{"compound": "antipolar orthorhombic ZrO2 (Pbca) with 6.25 cat.% Ga, 6.25 cat.% Sc and charge-compensating oxygen vacancies (3.12% of O sites)", "system": "zero pressure, one Zr28Ga2Sc2O62 SQS", "method": "r2SCAN+rVV10", "effective coordination number of Ga": 5.5, "mean bond length of Ga [Å]": 1.996, "effective coordination number of Zr": 6.6, "mean bond length of Zr [Å]": 2.140, "effective coordination number of Sc": 6.0, "mean bond length of Sc [Å]": 2.142}
{"compound": "monoclinic Ga2O3", "system": "Si-O pair (Si_{Ga}–O_{i}), charge 0, spin 1/2, on the Ga site with 4 O at a mean 1.84 Å, about C1 symmetry, nucleus: Ga with 6 O at 1.93 to 2.12 Å, 2.6 Å from the atom with the most spin", "method": "PBEsol on HSE06 geometries", "remark": "this charge is never the stable one; the isotropic part lacks core polarization", "isotropic ⁶⁹Ga hyperfine coupling a [MHz]": -14.9, "axial ⁶⁹Ga hyperfine coupling b (A∥ = a + 2b) [MHz]": -0.29}
{"compound": "unsupported 6-cation-layer HfO2 (100) slab cleaved from the monoclinic P21/c phase", "system": "2 H2O adsorbed on each surface per 27 Å² cell", "method": "r2SCAN+rVV10", "remark": "not checked against measurements", "mean cation Bader charge in cation layer 1 (counted from the surface, mean of both faces) [e]": 2.67, "mean cation Bader charge in cation layer 2 (counted from the surface, mean of both faces) [e]": 2.66, "mean cation Bader charge in cation layer 3 (counted from the surface, mean of both faces) [e]": 2.65}
{"compound": "W", "space_group": "Im-3m", "system": "As on W's site", "method": "r²SCAN", "relaxation volume (216-site supercell) [Å³]": -1.3, "distance from the defect atom to the nearest W atom [Å]": 2.76, "Bader charge of the As defect atom [e]": -0.71}
{"compound": "TiSi", "space_group": "Pnma", "system": "(201) surface, outer planes as cut: TiSi/Si/Si/TiSi at depths of 0.0/0.6/0.9/1.5 Å, axes: 6.5 × 3.6 × 5.0 Å", "method": "rev-vdW-DF2", "remark": "not checked against measurements", "surface energy (at mid-range chemical potentials) [J/m2]": 2.71, "surface energy (Si-poor limit) [J/m2]": 2.79, "surface energy (Si-rich limit) [J/m2]": 2.63}
{"compound": "the reaction Ti(N(CH3)2)Cl2* → Ti(N(CH3)2)Cl* + Cl* on Al-terminated Al3Ti(110)", "method": "harmonic transition-state theory on RPBE//rev-vdW-DF2", "remark": "the program warned about an electronic state", "log10 of the backward rate constant in s⁻¹ (300 °C, per site at unit coverages)": 10.2}
{"compound": "indium and tantalum co-doped ZrO2, monoclinic P21/c polymorph, 12.5% and 12.5% of cation sites respectively", "system": "zero pressure, one Zr24In4Ta4O64 SQS", "method": "HSE06 on r2SCAN+rVV10 geometries", "remark": "not checked against measurements", "highest filled level relative to the polar Pca21 phase's (aligned at the anions) [eV]": -0.01, "lowest empty level relative to the polar Pca21 phase's (aligned at the anions) [eV]": -0.29}
{"compound": "zero-bias (short-circuit) capacitor with Mo(110) contacts on both sides of a P21/c HfO2(001) layer", "system": "8 cation planes thick, clamped to the polar phase's lattice, twofold axis a along the polar phase's long axis, bcc Mo strained to fit the film, abrupt single-domain model", "method": "RPBE on r2SCAN+rVV10 geometries", "remark": "not checked against measurements", "out-of-plane electric field in the film (magnitude) [MV/cm]": 0.0}
{"compound": "Ru(0001), with a quarter layer of O in hcp hollows (2×2)", "system": "reaction ZnEt2 → ZnEt* + Et* (dissociative adsorption), 1.01 nm² cell", "method": "r2SCAN+rVV10", "remark": "crowded by its periodic images", "zero-point correction to the adsorption energy before reaction [eV]": -0.03}
{"compound": "a-InGaZnO4 (cooling rate 270 K/ps)", "system": "In atom (bonded to 5 O at 2.04 to 2.34 Å), pristine, quenched model 5", "method": "r2SCAN with semicore states", "remark": "such values missed their lab check, which had only other elements; a learned potential made the glass; the sign means little, as η is near 1", "quadrupole coupling C_Q of ¹¹⁵In [MHz]": -313}
{"compound": "perovskite SrHfO3 with 1 Sc for Hf and 1 Nb for Hf in 8 formula units", "system": "lowest arrangement found, stress-free, space group P-1, pseudocubic axes a ≤ b ≤ c, single domain at 0 K and fixed strain", "method": "LDA", "remark": "the same calculation in r2SCAN+rVV10 missed its lab check", "lowest principal static permittivity": 30.3, "middle principal static permittivity": 31.1, "highest principal static permittivity": 34.6}
{"compound": "amorphous SiO2 with 4.1 OH per nm²", "system": "reaction O-[C4H12NSi]* + Ta(NMe2)5 → O-Ta(NMe2)4* + [C4H12NSi]NMe2 (Ta(NMe2)5 = pentakis(dimethylamido)tantalum) at a full inhibitor layer of bis(dimethylamino)dimethylsilane (bound by SiMe2(NMe2)2 + H* → SiC4H12N* + C2H7N; 2.1 per nm²), 1.45 nm² cell", "method": "HSE06-D3(BJ)//r2SCAN+rVV10", "remark": "not checked against measurements; a higher saddle may lie on the way; an unconfirmed saddle; one patch of a glass that a learned potential made; the slab has a lower form", "transition-state energy (relative to the separated reactants) [eV]": 2.64, "activation barrier (from the adsorbed state) [eV]": 3.52}
{"compound": "the reactant complex of the gas-phase abstraction Ru(EtCp)(dmpd) + CH3 → Ru(CH3C(CH2)CHC(CH2)CH2)(EtCp) + CH4", "system": "doublet; dmpd: 2,4-dimethylpentadienyl", "method": "PBE0-D3(BJ)//ωB97X-D3(BJ)", "remark": "not checked against measurements", "enthalpy at 298 K relative to the separated reactants [kJ/mol]": -17.9}
{"compound": "Al(CH3)Cl2* → Al(CH3)Cl* + Cl* on Rh(211)", "method": "rev-vdW-DF2", "remark": "this method missed its lab check", "activation barrier from the adsorbed reactant [eV]": 0.04, "energy of the transition state relative to the gas-phase reactant [eV]": -2.74}
{"compound": "gas-phase DEA channel Zn(NH2)2 + e⁻ → Zn(NH2)⁻ + NH2", "method": "CCSD(T)//ωB97X-D3(BJ)", "remark": "not checked against measurements", "thermochemical threshold energy at 0 K [eV]": 2.53}
{"compound": "gas-phase dissociative electron attachment e⁻ + Nb(NtBu)Cl2 → NbCl2 + NtBu⁻", "method": "r2SCAN-D4//ωB97X-D3(BJ)", "remark": "not checked against measurements", "thermochemical threshold energy at 0 K [eV]": 5.00}
{"compound": "gaseous ZrEt4", "system": "name: tetraethylzirconium", "method": "ωB97M-V without VV10//ωB97X-D3(BJ)", "remark": "not checked against measurements", "mean static electronic polarizability [Å³]": 22.3}
{"compound": "AlH(N(CH3)2)2 adsorbed on Al-terminated RuAl(100)", "method": "detailed balance with unit sticking on rev-vdW-DF2", "remark": "this method missed its lab check on binding energies", "log10 of the desorption rate constant in s⁻¹ (200 °C)": -14.5, "log10 of the desorption rate constant in s⁻¹ (300 °C)": -8.5, "log10 of the desorption rate constant in s⁻¹ (400 °C)": -4.3}
{"compound": "gaseous MoCp(OH)2", "system": "name: (cyclopentadienyl)dihydroxomolybdenum", "method": "ωB97M-V//ωB97X-D3(BJ)", "remark": "a ground state's spin is unsure", "ground-state spin multiplicity": 2}
{"compound": "N2 adsorbed on Si(100)-(2×1), with one H on each dimer atom", "system": "coverage 0.85 per nm², intact", "method": "ωB97M-V//r2SCAN+rVV10", "remark": "not checked against measurements", "adsorption energy (negative if bound) [eV]": -0.13}
{"compound": "the aqueous half-reaction [MoO2Cl2(OH)(H2O)]⁻ + H⁺ + e⁻ ⇌ [MoOCl2(OH)2(H2O)]⁻", "method": "PBE0-D3(BJ)/SMD//B3LYP-D4 with no outer waters", "remark": "the same calculation in ωB97M-V/SMD missed its lab check; the method's mean absolute error on like measurements is 0.38 V", "standard reduction potential vs SHE [V]": 0.37}
{"compound": "NHNH(ads) on TiN(100) with N/Ti termination", "method": "rev-vdW-DF2", "shortest bond from adsorbate N to surface Ti [Å]": 2.06, "N-H bond length within the adsorbate [Å]": 1.03, "N-N bond length within the adsorbate [Å]": 1.35}
{"compound": "4H-SiC", "space_group": "P63mc", "system": "S on C's site next to interstitial H, 4H polytype, charge +1, Cs symmetry", "method": "r²SCAN", "bond length H-Si (the shortest at the defect) [Å]": 1.502, "net spin moment [μB]": 0}
{"compound": "sublimation Al2(C6H14NO)2(Me)4(s) → Al2(C6H14NO)2(Me)4(g) (C6H14NO has SMILES CNCC(C)(C)C[O-])", "system": "molecular crystal, sp. gr. P21/c, Z(primitive) = 2", "method": "r2SCAN-D4//rev-vdW-DF2", "remark": "the same calculation in rev-vdW-DF2 missed its lab check on differences between like compounds", "static sublimation energy (no vibrations) [kJ/mol]": 134.9, "sublimation enthalpy at 298 K (estimated as the static energy minus 2RT) [kJ/mol]": 129.9, "D4 dispersion part of the static sublimation energy [kJ/mol]": 78.5}
{"compound": "3R-MoS2", "space_group": "R3m", "system": "Cr on Mo's site", "method": "G0W0@r2SCAN + r2SCAN+rVV10 relaxation energies", "remark": "less sure for a partly filled d or f shell; not converged with the cell's size; not checked against measurements", "transition level above valence band (0/-1) [eV]": 1.22}
{"compound": "gas-phase reaction BiH2(OtBu) → BiH + tBuOH", "method": "transition-state theory on ωB97M(2)//PBE0-D3(BJ)", "remark": "not checked against measurements; the products need a change of spin", "log10 of the high-pressure rate constant in s⁻¹ (200 °C)": -3.1, "log10 of the high-pressure rate constant in s⁻¹ (300 °C)": -0.3, "log10 of the high-pressure rate constant in s⁻¹ (400 °C)": 1.8}
{"compound": "wet-etch step in which H3PO4 in water breaks the Si-O bond of the SiO2 cluster model Si(OSiH3)3-OSiH3", "system": "explicit solvation by 3 further H2O, 1 mol dm⁻³ etchant, associative mechanism as an alternative to the lowest route found", "method": "LC-ωPBE-D3(BJ)/SMD//B3LYP-D4", "remark": "this method missed its lab check", "Gibbs energy barrier at 25 °C (largest rise from the reactants or any minimum reached first) [kJ/mol]": 76.6}
{"compound": "surface reaction MoO(OH)_ads → MoO_ads + OH_ads on Mo3Si(110), Si termination", "method": "harmonic transition-state theory on RPBE//rev-vdW-DF2", "log10 of the forward rate constant in s⁻¹ (200 °C)": 5.3, "log10 of the forward rate constant in s⁻¹ (300 °C)": 6.7, "log10 of the forward rate constant in s⁻¹ (400 °C)": 7.7, "log10 of the backward rate constant in s⁻¹ (300 °C, per site at unit coverages)": 8.7}
{"compound": "V_O–2F complex near the interface of m-HfO2(001) on a-SiO2", "system": "defect depth 0.2 Å from interface 1, host m-HfO2", "method": "HISS", "remark": "one site in one model; includes a wider rearrangement of the stack; not checked against measurements", "binding energy (positive if bound) relative to 2 free F atoms (charge 0 before and after) [eV]": 11.29, "binding energy (positive if bound) relative to 2 free F atoms (charge -1 before and after) [eV]": 11.19, "binding energy (positive if bound) relative to 2 free F atoms (charge -2 before and after) [eV]": 11.54, "binding energy (positive if bound) relative to 2 free F atoms (Fermi level at the CBM of monoclinic HfO2) [eV]": 11.54}
{"compound": "CCCCC* → CCC* + C2* on Al/Sc-terminated Al3Sc(111)", "method": "harmonic transition-state theory on rev-vdW-DF2", "remark": "this method missed its lab check on barriers; the surface itself rearranges", "log10 of the forward rate constant in s⁻¹ (200 °C)": -0.2, "log10 of the forward rate constant in s⁻¹ (300 °C)": 2.1, "log10 of the forward rate constant in s⁻¹ (400 °C)": 3.8, "log10 of the backward rate constant in s⁻¹ (300 °C, per site at unit coverages)": 0.4}
{"compound": "alpha-Al2O3", "system": "Cu on the Al site (Cu_{Al}), charge 0, spin 1, about C3 symmetry, nucleus: Cu with 6 O at 1.93 to 2.00 Å, part of the defect and with the most spin", "method": "HSE", "remark": "not checked against measurements", "quadrupole coupling eQVzz/h of ⁶³Cu [MHz]": -0.11}
{"compound": "(CH3)3CNH2 on the (0001) surface of cobalt", "method": "RPBE//rev-vdW-DF2", "remark": "the same calculation in rev-vdW-DF2 missed its lab check", "adsorption energy (negative if bound) [eV]": -0.12, "formation energy (against CH4(g), NH3(g) and H2(g)) [eV]": 3.21}